Calculations on the Ca₂MgSe₃(100) surface (Immm, #71) (d_slab = 8.1 Å) with r²SCAN+D3(BJ)-ATM yield a theoretical bandgap of 1.94 eV.
With HSE, we obtain for the Fe₄Mn₃(110) surface (C2/m, #12) (d_slab = 3.8 Å) a theoretical bandgap of 0.00 eV.
With HSE, we obtain for a thin (010)-oriented layer of Hf₄O (approx. thickness 14 Å, Zr instead of the outermost Hf) a theoretical bandgap of 0.00 eV.
Calculations on AlC₃Mg₂Nb₆ (Cm, #8) with HSE03 yield a theoretical bandgap of 0.00 eV.
Calculations on the (100) surface of Nb2Ti3C5 (C2/m) (8.9 Å film) with v2-sregTM yield a theoretical bandgap of 0.00 eV.
Experimentally, bulk SiY (Cmcm) has a band gap of 0 eV (metallic, no gap). With HSE, we obtain for the CrB-type SiY(001) surface (Cmcm, #63) (d_slab = 17.1 Å) a theoretical bandgap of 0.00 eV.
With HSE, we obtain for delta-AlLiO₂ a theoretical bandgap of 8.13 eV.
Calculations on Cs2PtF4BrCl (I4mm) with LDA yield a theoretical bandgap of 1.77 eV.
Calculations on the Ag₂AuS₄V(100) surface (I-42m, #121) (d_slab = 8.3 Å) with GGA-PBEsol yield a theoretical bandgap of 0.15 eV.
Calculations on a sheet of AuBi2F12 (P-1) (1 layer) with HSE06+D3(BJ) yield a theoretical bandgap of 0.00 eV.
With r²SCAN, we obtain for Co₂TaV₃ (Fmm2, #42) a theoretical bandgap of 0.00 eV.
Calculations on a 2D form of HfSe₆Sn₂ (P-31m, #162) (number of layers: 2) with rev-vdW-DF2 yield a theoretical bandgap of 0.26 eV.
Calculations on HfMoSe₈SnZr (P-1, #2) with r²SCAN+rVV10 yield a theoretical bandgap of 0.00 eV.
Calculations on a thin (101)-oriented layer of Ag₄Ca₅Zn (parent-cubic {510} orientation, thickness of about 7 Å, with replacement of the outermost silver by gold) with r²SCAN yield a theoretical bandgap of 0.00 eV.
With GGA-PBEsol, we obtain for the BiCaIO₂(110) surface (Cmcm, #63) (d_slab = 20.9 Å) a theoretical bandgap of 2.89 eV.
With r²SCAN, we obtain for the IrRhW₂(100) surface (I4/mmm, #139) (d_slab = 5.8 Å) a theoretical bandgap of 0.00 eV.
As measured, InGaP2 (phase not stated) has a band gap of 1.8 eV. Calculations on InGaP2 (Cm) with evGW@r²SCAN yield a theoretical bandgap of 1.84 eV.
Calculations on Y2HfP3 (I4/mmm) with r²SCAN+SOC yield a theoretical bandgap of 0.00 eV.
Measurements on bulk BiCuS2 (Pnma) find a band gap of 1.65 eV (approximate value). Calculations on the BiCuS₂(100) surface (Fdd2, #43) (d_slab = 7.6 Å) with HISS yield a theoretical bandgap of 1.91 eV.
Calculations on the N₄TiZr₃(100) surface (I4/mmm, #139) (d_slab = 11.2 Å) with LDA yield a theoretical bandgap of 0.00 eV.
With HSE, we obtain for the Co₂Ge₃O₈(100) surface (C2/m, #12) (d_slab = 4.8 Å) a theoretical bandgap of 3.62 eV.
Calculations on Bi₄Pt₃Te₂ (P31m, #157) with HSE yield a theoretical bandgap of 0.00 eV.
With HISS, we obtain for the InPtY₂(110) surface (P4/mmm, #123) (d_slab = 7.5 Å) a theoretical bandgap of 0.00 eV.
With HSE, we obtain for MnPPt₅ (P4/mmm, #123) a theoretical bandgap of 0.00 eV.